First-principles data

[r2SCAN+rVV10 on rescaled rev-vdW-DF2 geometries] subsurface interstitial O under the Al-terminated Al3Ta(110) surface, the most weakly bound atom of an adsorbed layer of 10.0 O atoms/nm² (7 per cell), with the others left on the surface, most stable site up to 2.15 Å deep (remark: the same calculation in rev-vdW-DF2 missed its lab check on pure metals; metastable, as a structure with another adatom moved lies over 1 eV lower; reference state: metastable, as a structure with one of the layer's atoms under the surface lies lower): energy relative to the adsorbed state O* = 0.04 eV
[DFT (r2SCAN)] N-doped amorphous In-Zn-O (one N_O, In:Zn = 1:3), charge 0, with N bonded to Zn at 1.92 Å, Zn at 1.98 Å, Zn at 1.99 Å, In at 2.14 Å (remark: a learned potential made the glass): Bader charge on that N atom = -1.20 e
[ωB97M-V/C-PCM//B3LYP-D4] Si–C bond cleavage by aqueous F⁻ in the low-k organosilicate cluster model Si(CH3)3-CH3, 3 additional explicit water molecules, 1 M etchant, direct pathway without adduct formation (remark: this method missed its lab check; B3LYP-D4 and ωB97M-V disagree, so the saddle may be misplaced): Gibbs free energy barrier at 25 °C (largest rise from the reactants or any preceding minimum) = 193.9 kJ mol⁻¹, log10 of the pseudo-first-order Eyring rate constant per bond in s⁻¹ at 25 °C and 1 mol/L etchant = -21.2
[CCSD(T)//PBE0-D3(BJ)] gas-phase reaction SeI2 → SeI + I (remark: spin-orbit coupling is treated only roughly): ΔH_diss(298 K) of the bond = 143.3 kJ mol⁻¹
[ωB97M-V//ωB97X-D3(BJ)] the gas-phase dissociation MoH4⁺ (rearranged) → MoH3⁺ (rearranged) + H (remark: not checked against measurements): 0 K dissociation energy = 2.03 eV
[r2SCAN-D4/SMD//B3LYP-D4] aqueous cleavage of the Si-O bond of Si(OSi(OH)3)(OH)2-OSi(OH)3 (a cluster model of SiO2) by OH⁻, with 3 extra explicit water molecules and 1 M etchant, via an associative route (remark: this method missed its lab check): Gibbs free energy barrier at 25 °C (largest rise from the reactants or any preceding minimum) = 57.8 kJ mol⁻¹, log10 of the pseudo-first-order Eyring rate constant per bond in s⁻¹ at 25 °C and 1 mol/L etchant = 2.7
[RPBE on r2SCAN geometries] Al atom inserted into amorphous Ta50N32O18, relaxation started from the biggest holes in the network, averaged over sites (remark: the same calculation in r2SCAN missed its lab check; a learned potential made the glass; the glass settled further at some sites; single hops understate the barrier to diffusion): E_m of the easiest single hop = 0.83 eV, solution energy at the saddle point of the lowest-barrier hop, relative to bulk Al = 1.15 eV
[DFT (PBEsol)] pseudomorphic Pb film on the bare ZrN(100) surface (remark: the same calculation in r2SCAN+rVV10 missed its lab check on wetting): energy change per atom on transferring metal from its unstrained bulk to monolayer 1 (negative when it wets) = 0.07 eV, difference in surface energy between the 1 ML-covered and clean substrate, film atoms referenced to the bulk metal = 0.10 J/m^2
[ωB97M-V//PBE0-D3(BJ)] gas-phase reaction Fe(acac)3 → Fe(acac)2 + acac, acac: acetylacetonato (remark: not checked against measurements; a ground state's spin is unsure): ΔH_diss(298 K) of the bond = 201.7 kJ mol⁻¹, ΔG_rxn at 298 K and 1 bar = 143 kJ mol⁻¹, ΔG_rxn at 500 K and 1 bar = 101 kJ mol⁻¹, ΔG_rxn at 700 K and 1 bar = 59 kJ mol⁻¹
[hybrid DFT (HSE06)] one N atom replacing one O atom in amorphous In-Ga-Zn oxide (In:Ga:Zn atomic ratio 2:2:1), O site, original bond lengths 1.93 Å (Ga), 2.09 Å (In), 2.15 Å (Zn), 2.15 Å (In) (remark: a learned potential made the glass; not checked against measurements, and a related check on crystals missed; a single hole may be bound too weakly; one site in one model): effective electron–electron correlation energy U = 0.08 eV
[rev-vdW-DF2//r2SCAN+rVV10] bare (110) face of molybdenum, reaction Ru(EtCp)2 → C14H17Ru* + H* (by C-H scission; Ru(EtCp)2 = bis(ethylcyclopentadienyl)ruthenium) at a full inhibitor layer of acetylacetone (enol) (bound by Hacac → C5H7O2* + ½ H2; 3.3 per nm²), A = 1.54 nm² per cell (remark: not checked against measurements): TS energy relative to separated reactants = 2.15 eV, surface reaction barrier starting from the adsorbed state = 2.72 eV, ΔE‡ shift of the TS level by the inhibitor (inhibited − uninhibited, best site on each) = 4.84 eV, reaction energy from the separated reactants to the adsorbed products = 1.38 eV
[RPBE//rev-vdW-DF2] loss of one Cl atom from adsorbed Al(CH3)2Cl to the Rh(211) surface, leaving Al(CH3)2* and Cl* (remark: this method puts whole depositions too far uphill): reaction energy E_rxn, non-interacting separate adsorbates = -0.25 eV
[transition-state theory on HSE06-D3(BJ)//r2SCAN+rVV10] a-HfO2 with a surface OH coverage of 6.7 per nm², (1,3-cyclohexadiene)(p-cymene)ruthenium adsorbed, supercell area 1.19 nm², p_gas = 10 Pa (remark: not checked against measurements; one patch of a glass that a learned potential made): lg θ_eq for molecular adsorption at 250 °C, with no reactions considered = 0.0
[optB88-vdW//rev-vdW-DF2] scission of surface-bound CH2C(O)CHN(CH2)CH2O into surface-bound CH2NCHC(CH2)O and HCHO on Cu(111) (remark: the same calculation in rev-vdW-DF2 missed its lab check): barrier height from the adsorbed reactant to the transition state = 0.88 eV
[LAK on r2SCAN geometries] amorphous 1:1:2 indium-gallium-zinc oxide, Zn atom (bonded to 4 O at 1.91 to 2.23 Å), quenched, defect-free, sample ID 1 (remark: such values missed their lab check; a learned potential made the glass): electric quadrupole interaction constant C_Q(⁶⁷Zn) = 31.9 MHz
[transition-state theory on optB88-vdW//r2SCAN+rVV10] methylated a-SiO2 (SiOCH model) with 2.8 Si-CH3 and 1.4 OH per nm², dicarbonyl(cyclopentadienyl)(ethyl)ruthenium adsorbed, supercell area 1.45 nm², p_gas = 10 Pa (remark: not checked against measurements; one patch of a glass that a learned potential made; the slab may have a lower form): lg θ_eq for molecular adsorption at 250 °C, with no reactions considered = -5.8
[r2SCAN-D4//ωB97X-D3(BJ)] electron-induced dipolar dissociation of gaseous BH(OH) into BH⁺ and OH⁻ (remark: not checked against measurements): 0 K thermochemical threshold energy = 13.72 eV
[DFT (r2SCAN)] wz-Al0.83Sc0.17N with a cation-site Ga concentration of 33.3%, fully relaxed, one Al24Ga16Sc8N48 SQS, uniform switching through the layered hexagonal (P6_3/mmc) structure: switched charge density along c divided by two (P_s) = 125.6 μC/cm2
[hybrid DFT (HSE06)] diamond cubic Si (space group Fd-3m), vacancy of Si next to interstitial Li, net spin 2 μB at charge +1 and 3 μB at charge 0 (remark: the spin is unsure; such energies were too low in their lab check): vertical emission energy for radiative electron capture at charge state +1 = 0.78 eV, E_opt (vertical), hole photoionization to the valence band from charge +1 = 0.36 eV
[ωB97M-V//ωB97X-D3(BJ)] electron-induced dipolar dissociation of gaseous ZrCl(OH)2 into ZrCl(OH)⁺ and OH⁻ (remark: not checked against measurements): 0 K thermochemical threshold energy = 10.65 eV
[r2SCAN+rVV10] α-GeTe, Ar in an interstitial position (Ar_i) (remark: the guest may have taken a host atom's site): nearest-neighbour distance d_NN of Ar (neighbour: Ge), charge 0 = 3.06 Å, nearest-neighbour distance d_NN of Ar (neighbour: Te), charge -2 = 3.21 Å
[r2SCAN with semicore states] amorphous In-Ga oxide (In:Ga = 1:5), O atom (bonded to 3 Ga at 1.85 to 1.96 Å), defect-free, quenched sample 2 (remark: such values missed their lab check; a learned potential made the glass): NQCC C_Q for ¹⁷O = 3.97 MHz
[PBE0-D3(BJ)/SMD//B3LYP-D4] aqueous-phase scission of the silicon–oxygen bond in Si(OSiH3)2(OH)-OH (a molecular model for SiO2) by H3PO4, with 3 extra explicit water molecules and 1 M etchant, via an associative route (remark: this method missed its lab check): Gibbs free energy barrier at 25 °C (largest rise from the reactants or any preceding minimum) = 61.6 kJ mol⁻¹, log10 of the pseudo-first-order Eyring rate constant per bond in s⁻¹ at 25 °C and 1 mol/L etchant = 2.0
[CCSD(T)//ωB97X-D3(BJ)] electron-induced dipolar dissociation of gaseous Mo(NH2)2 into Mo(NH2)⁺ and NH2⁻ (remark: not checked against measurements): 0 K thermochemical threshold energy = 9.68 eV
[HSE06 on r2SCAN geometries] melt-quenched amorphous InGaZnO4 (quench rate 270 K/ps), O vacancy (charge +1; the missing O was bonded to 2 In and 1 Ga; nearest metals Ga at 2.0 Å, In at 2.3 Å, In at 2.6 Å, Zn at 2.8 Å and In at 3.1 Å) (remark: not checked against measurements; a learned potential made the glass; this form is never the stable one in HSE06): root-mean-square width of the entire electron spin resonance spectrum arising from indium, gallium and hydrogen hyperfine interactions = 112.5 mT, rms width of the whole ESR spectrum from In, Ga and H hyperfine coupling with the dominant nucleus omitted = 44.2 mT, unpaired-spin participation ratio relative to the cell size (about 170 atoms) = 0.074
[optB88-vdW//rev-vdW-DF2] *SiN(C(CH3)(NCH3))(CH3) dissociation to *Me-amd + *Si on Ru(0001), Me-amd: N,N'-dimethylacetamidinate (remark: the same calculation in rev-vdW-DF2 missed its lab check): barrier height from the adsorbed reactant to the transition state = 0.23 eV
[DFT (r2SCAN)] the intrinsic stacking fault on (111) in a random zinc-blende In0.25Ga0.75P alloy, without segregation (remark: this method missed its lab check): stacking fault energy (SFE) = 35.6 mJ/m²
[scalar-relativistic LDA] neutral Mg atom interacting with a neutral Ru atom in vacuum, lowest-energy spin-unrestricted solution found (remark: unlike r2SCAN's): N↑ − N↓ at 0.2 Å separation = 0.00, N↑ − N↓ at 0.25 Å separation = 0.00, N↑ − N↓ at 0.3 Å separation = 0.00, N↑ − N↓ at 0.7 Å separation = 4, N↑ − N↓ at 0.8 Å separation = 0.00, N↑ − N↓ at 2.4 Å separation = 2
[r2SCAN-D4//ωB97X-D3(BJ)] Y(OH)⁺ formation from gas-phase YO(OH) (e⁻ + YO(OH) → Y(OH)⁺ + O + 2e⁻) (remark: not checked against measurements): 0 K thermochemical threshold energy = 12.44 eV
[DFT (PBEsol)] body-centered cubic Ta, migration of the Au_Ta–V_Ta pair, path: the lowest for long-range travel: barrier height for migration = 1.29 eV
[a collision-limit estimate on CCSD(T)//PBE0-D3(BJ)] gas-phase reaction WO2(OH)2 → WO2(OH) + OH (remark: not checked against measurements): log10 of the upper limit to the high-pressure-limit rate constant (s⁻¹) at 200 °C = -35.2, log10 of the upper limit to the high-pressure-limit rate constant (s⁻¹) at 300 °C = -25.9, log10 of the upper limit to the high-pressure-limit rate constant (s⁻¹) at 400 °C = -19.3
[rev-vdW-DF2//r2SCAN+rVV10] bare θ-TaN(0001), ending in Ta, etch step Cl2(g) → 2 Cl (each on 3 Ta) (Cl2 breaking its Cl-Cl bond), surface area of 0.89 nm² per cell (remark: not checked against measurements; its electronic state is in doubt; the surface is metastable, as it has a lower form): energy of the product relative to the separated reactants = -6.96 eV